SrCl₂(111) on a Fe₂O₃(0001) substrate; r2SCAN+rVV10 with HSE06 band edges; valence offset (film less substrate): -0.0289 eV; conduction offset (film less substrate): 3.18 eV
Na₃P(0001) on a hexagonal BN(0001) substrate; r2SCAN+rVV10 with HSE06 band edges; valence offset (film less substrate): 3.81 eV; conduction offset (film less substrate): -0.545 eV
BaSnF₆(11-20) on a CuAlS₂(101) substrate; r2SCAN+rVV10 with HSE06 band edges; valence offset (film less substrate): -6.41 eV; conduction offset (film less substrate): -1.79 eV
Na₂O(110) on a Na₂PtO₂(001) substrate; r2SCAN+rVV10 with HSE06 band edges; valence offset (film less substrate): -1.27 eV; conduction offset (film less substrate): -0.868 eV
Cmce LaOS(201) on I4/m Ba2CaWO6(001); r2SCAN+rVV10 with HSE06 band edges; valence offset (film less substrate): 2.52 eV; conduction offset (film less substrate): 0.786 eV
NaCl(100) on a La₂O₂Te(102) substrate; r2SCAN+rVV10 with HSE06 band edges; valence offset (film less substrate): -3.69 eV; conduction offset (film less substrate): 0.375 eV
Ba₃V₂O₈(0001) on a Sr₃V₂O₈(0001) substrate; r2SCAN+rVV10 with HSE06 band edges; valence offset (film less substrate): -0.223 eV; conduction offset (film less substrate): -0.114 eV
LiF(100) on a BaZrN₂(001) substrate, fit 2; r2SCAN+rVV10 with HSE06 band edges; valence offset (film less substrate): -5.60 eV; conduction offset (film less substrate): 4.26 eV
NaCl(100) on a Sc₂Si₂O₇(110) substrate; r2SCAN+rVV10 with HSE06 band edges; valence offset (film less substrate): 0.585 eV; conduction offset (film less substrate): 0.884 eV
Xe(111) on a BaF₂(111) substrate; r2SCAN+rVV10 with HSE06 band edges; valence offset (film less substrate): 0.826 eV; conduction offset (film less substrate): -1.04 eV
Fd-3m Ca2Ta2O7(100) on P42/nmc HfO2(001); r2SCAN+rVV10 with HSE06 band edges; valence offset (film less substrate): 3.04 eV; conduction offset (film less substrate): 0.443 eV
SrHfO₃(010) on a MgO(100) substrate; r2SCAN+rVV10 with HSE06 band edges; valence offset (film less substrate): -0.282 eV; conduction offset (film less substrate): -1.23 eV